Computed values

According to DD-PBE0 on HSE06 geometries, Cl on the O site neighboring H at an interstitial site in m-zirconium dioxide (charge -1, spin 1/2, on the O site with 3 Zr at a mean 2.09 Å, about C1 symmetry, nucleus: Zr with 7 O at 2.05 to 2.28 Å, 3.17 Å from the atom with the most spin) (remark: not checked against measurements) has a quadrupole coupling eQVzz/h of ⁹¹Zr of -8.99 MHz.
According to HSE06, Al on the Hf site neighboring F on the O site in HZO [Pc, #7] (polar orthorhombic phase, Hf and Zr in alternate (001) planes, charge -1, spin 1/2, on the O site with 2 Hf and 1 Zr at a mean 2.11 Å, about C1 symmetry, nucleus: Zr with 7 O at 2.07 to 2.26 Å, 3.52 Å from the atom with the most spin) (remark: not checked against measurements) has a quadrupole coupling eQVzz/h of ⁹¹Zr of -29.4 MHz and a field-gradient asymmetry η of 0.46.